Calculated properties

compound, space group, system, functional, remark, isotropic ¹⁷O hyperfine coupling a [MHz], axial ¹⁷O hyperfine coupling b (A∥ = a + 2b) [MHz], quadrupole coupling eQVzz/h of ¹⁷O [MHz], net spin on the atom (in its Voronoi cell) [electrons]
monoclinic HfO2, -, "Re-on-Hf substitution, charge +2, spin 1/2, about C1 symmetry, nucleus: O with 1 Re at 1.86 Å and 2 Hf at 2.22 to 2.24 Å, 1.86 Å from the atom with the most spin", PBEsol on HSE06 geometries, -, 1.55, -8.92, 4.08, 0.046
α-Al2O3, "R-3c, No. 167", "pair made of a Ge-on-Al substitution and a La-on-Al substitution, charge 0, spin 1/2, about C1 symmetry, nucleus: O with 2 Al at 1.81 to 1.94 Å, 1 Ge at 1.98 Å and 1 La at 2.15 Å, 1.98 Å from the atom with the most spin", DD-PBE0 on HSE06 geometries, this charge is never the stable one, -39.6, -10.8, 4.50, 0.063